Simulation summary

PET-OMat-S (machine-learned potential) gives Au4AgSn3 (space group Pmm2) (uniaxial [001] strain of -1%) a strain energy of 0.170 meV per atom and a uniaxial stress (tension positive) of -0.229 GPa.

rigid-ion Morse (force field) gives ZnSiO3 ilmenite (uniaxial [1-100] strain of -1.5%) a strain energy of 1.606 meV per atom and a uniaxial stress (tension positive) of -3.962 GPa.

PBEsol predicts that wolframite-type ScTaO4 (uniaxial [010] strain of -3%) has a strain energy of 5.487 meV per atom and a uniaxial stress (tension positive) of -5.067 GPa.

TPSS predicts that MgAs2O6 (space group P-31m) (-0.8% uniaxial strain along [11-20]) has a strain energy of 0.666 meV per atom and a uniaxial stress (tension positive) of -2.297 GPa.